DFT (PBEsol) run on MnRu₃ [Pmmn], with the lattice vectors of MnFe₃ finished: mean distance to the nearest neighbour = 2.372 Å, mean distance from the Ru site to its 12 nearest neighbours = 2.413 Å
r2SCAN meta-GGA run on YV₂Al₄ [I4/mmm], with the lattice vectors of YTi₂Al₄ finished: mean distance to the nearest neighbour = 2.737 Å, mean distance from the V site to its 10 nearest neighbours = 2.808 Å
r2SCAN meta-GGA run on Sr₂Mg₂ZnAu₃Al₄ [Cm], with the lattice vectors of Sr₂Mg₂ZnAu₃Ga₄ finished: mean distance to the nearest neighbour = 2.759 Å, mean distance from the Al site to its first shell of neighbours = 2.692 Å
HSE06+D3 run on sulphur [P2₁/c], under uniaxial strain of -3.6% in the [001] direction, other dimensions fixed finished: mean distance to the nearest neighbour = 2.034 Å, shortest distance from S to its first shell of neighbours = 2.030 Å, longest distance from S to its first shell of neighbours = 2.053 Å
DFT (PBEsol) run on HfFe₂B₂ [I4/mmm], +1.5% equibiaxial strain in (001), other strain components zero finished: mean distance to the nearest neighbour = 2.123 Å, shortest distance from Hf to its first shell of neighbours = 2.593 Å, longest distance from Hf to its first shell of neighbours = 2.804 Å
DFT (PBEsol) run on Zn₂Hg₂SSe₃ [P3m1], with the lattice vectors of Cd₂Hg₂SSe₃ finished: mean distance to the nearest neighbour = 2.545 Å, mean distance from the Zn site to its 4 nearest neighbours = 2.562 Å
HSE06 hybrid DFT run on Rb5CuAs2 [R-3m], on the lattice of Cs5CuAs2 finished: mean distance to the nearest neighbour = 3.223 Å, mean distance from the Rb site to its first shell of neighbours = 4.043 Å
r2SCAN meta-GGA run on La₂YNi₉ [R3̄m], [0001]–[11̄00] shear strain: +1.12% finished: mean distance to the nearest neighbour = 2.541 Å, shortest distance from Ni to its first shell of neighbours = 2.408 Å, longest distance from Ni to its first shell of neighbours = 2.623 Å
r2SCAN meta-GGA run on MgLa₂N [P6₃/mmc], with the lattice vectors of MgSc₂N finished: mean distance to the nearest neighbour = 2.554 Å, mean distance from the La site to its 3 nearest neighbours = 2.369 Å
HSE06+D3 run on tungstenite (tungsten disulphide) [P6₃/mmc], [112̄0]–[11̄00] shear strain: +3.6% finished: mean distance to the nearest neighbour = 2.377 Å, shortest distance from W to its first shell of neighbours = 2.377 Å, longest distance from W to its first shell of neighbours = 2.406 Å
r2SCAN meta-GGA run on Cu3Ti-type Cu₃Sn, [010]–[100] shear strain: +3% finished: mean distance to the nearest neighbour = 2.605 Å, shortest distance from Cu to its first shell of neighbours = 2.582 Å, longest distance from Cu to its first shell of neighbours = 2.966 Å
r2SCAN meta-GGA run on La4Zn4Al3In [Pm], -2.25% uniaxial strain along [100], other dimensions held finished: mean distance to the nearest neighbour = 2.837 Å, shortest distance from In to its first shell of neighbours = 2.730 Å, longest distance from In to its first shell of neighbours = 3.466 Å
HSE06 hybrid DFT run on In₂Al₅Sb₆As [R3m], -4.5% equibiaxial strain in (0001), other strain components zero finished: mean distance to the nearest neighbour = 2.589 Å, shortest distance from As to its first shell of neighbours = 2.513 Å, longest distance from As to its first shell of neighbours = 2.594 Å
rVV10 run on In₂Sb₄N₃P₃ [P3m1], with the lattice vectors of Ga₂Sb₄N₃P₃ finished: mean distance to the nearest neighbour = 2.380 Å, mean distance from the In site to its first shell of neighbours = 2.435 Å
r2SCAN meta-GGA run on TaWV₂C₄ [C2/m], with the lattice vectors of ZrWV₂C₄ finished: mean distance to the nearest neighbour = 2.114 Å, mean distance from the Ta site to its 6 nearest neighbours = 2.209 Å
r2SCAN meta-GGA run on In₆AlAs₂Bi₅ [Cm], with the lattice vectors of In₆AlAs₂Sb₅ finished: mean distance to the nearest neighbour = 2.700 Å, mean distance from the Bi site to its 4 nearest neighbours = 2.825 Å